Calculated properties

ZrMn6AlSn5 in P-6m2, No. 187 by DFT-r2SCAN → D(E) averaged from about 0.4 eV below to about 0.4 eV above E_F 0.503 states/eV per atom, spin polarisation of the electronic states near the Fermi level -18.00 %, maximum spin magnetic moment on a single atom 2.631 Bohr magnetons
Nb6PtAg in Pm-3, No. 200, copper at the platinum position (Cu_Pt), 1/4 substitution by AM05 (remark: doubtful: it includes the strain energy of another functional's geometry) → substitutional energy 2.06 eV
gallium monoxide(010) surface in Immm, No. 71, 9.9 Å slab by PBEsol+D3 (remark: doubtful: it includes the strain energy of another functional's geometry) → surface energy per unit area 0.85 J m⁻²
TiPdNiGa(110) surface in F-43m, No. 216, 8.5 Å slab by r2SCAN+rVV10 → D(E) averaged from about 0.2 eV below to about 0.2 eV above E_F 0.675 states/eV per atom
RbAuC2 in P4/mmm, neutral Cu interstitial, 32-atom cell by r2SCAN+D3(BJ) (remark: doubtful) → M_tot per cell 0.383 Bohr magnetons, maximum spin magnetic moment on a single atom 0.008 Bohr magnetons
FeIr4Al3 in P4/mmm, No. 123, neutral iridium vacancy defect (Vac_Ir), supercell of 32 atoms by r2SCAN+rVV10 → D(E) averaged from about 0.4 eV below to about 0.4 eV above E_F 0.241 states/eV per atom, spin polarisation of the electronic states near the Fermi level -0.14 %, M_tot per cell 17.22 Bohr magnetons, maximum spin magnetic moment on a single atom 3.463 Bohr magnetons
Cs2TlTiCl6 in R-3, Te substituting for Cl, 1 in 18 by r2SCAN+D3(BJ) → M_tot per cell 2 Bohr magnetons, maximum spin magnetic moment on a single atom 0.869 Bohr magnetons
K2ScRuO6 in Fm-3m, Ba substituting for K, 1 in 8 by DFT (LDA) (remark: doubtful) → substitutional energy -4.06 eV